First-principles data

Within PBEsol+DMFT, L12 Pd₃Fe is found to have a largest lasting moment of a d shell in the paramagnet of 2.990 μB and a largest instantaneous moment of a d shell of 3.100 μB.
TaNiGa(101̄0) surface (P6̄2m) (5.4 Å thin film) was studied in PBEsol+DMFT, where its largest lasting moment of a d shell in the paramagnet equals 0.110 μB, its largest instantaneous moment of a d shell equals 1.050 μB and its mass enhancement of the quasiparticles equals 1.103.
MgMnTe₂ (P4̄m2) was studied in PBEsol+DMFT (remark: not the ground state), where its largest lasting moment of a d shell in the paramagnet equals 4.803 μB and its largest instantaneous moment of a d shell equals 4.823 μB.
Within PBEsol+DMFT, a neutral F-site vacancy in Cs₂CdNiF₆ (Fm3̄m) (30-site supercell) (remark: not the ground state) is found to have a largest lasting moment of a d shell in the paramagnet of 1.942 μB and a largest instantaneous moment of a d shell of 1.958 μB.
Within PBEsol+DMFT, RuIr₃Co(001) surface (C2/m) (10.1 Å thin film) is found to have a largest lasting moment of a d shell in the paramagnet of 0.548 μB, a largest instantaneous moment of a d shell of 1.638 μB and a mass enhancement of the quasiparticles of 1.393.
Within PBEsol+DMFT, TaFePt₂ (I4/mmm) is found to have a largest lasting moment of a d shell in the paramagnet of 1.933 μB and a largest instantaneous moment of a d shell of 2.376 μB.
Mn₃GaVSe₈ (R3m) was studied in PBEsol+DMFT, where its largest lasting moment of a d shell in the paramagnet equals 2.350 μB and its largest instantaneous moment of a d shell equals 2.799 μB.
Within PBEsol+DMFT, D019 MoRh3 (P63/mmc) is found to have a largest lasting moment of a d shell in the paramagnet of 0.078 μB, a largest instantaneous moment of a d shell of 1.791 μB and a mass enhancement of the quasiparticles of 1.164.
Within PBEsol+DMFT, FeCo₅(101̄0) surface (P6̄2m) (3.7 Å thin film) is found to have a largest lasting moment of a d shell in the paramagnet of 1.946 μB, a largest instantaneous moment of a d shell of 2.436 μB and a mass enhancement of the quasiparticles of 4.370.
Within PBEsol+DMFT, a neutral Si-site vacancy (site 2 of 7) in TiSi₇C₈ (Cm) (32-site supercell) is found to have a largest lasting moment of a d shell in the paramagnet of 0.029 μB and a largest instantaneous moment of a d shell of 1.440 μB.
LuVO₃ perovskite(001) surface (10.3 Å thin film) was studied in PBEsol+DMFT, where its largest lasting moment of a d shell in the paramagnet equals 1.917 μB and its largest instantaneous moment of a d shell equals 2.138 μB.
B substituting for C in AlNbCN (P3m1) (1 in 9) was studied in PBEsol+DMFT, where its largest lasting moment of a d shell in the paramagnet equals 0.123 μB and its largest instantaneous moment of a d shell equals 1.621 μB.